Formula, Space group, Functional, Mixing enthalpy with respect to I41/a ZrGeO4 and I41/a ZrSiO4 [meV atom⁻¹]
Zr2SiGeO8, "I-4, tetragonal", GGA-PBE, 5.366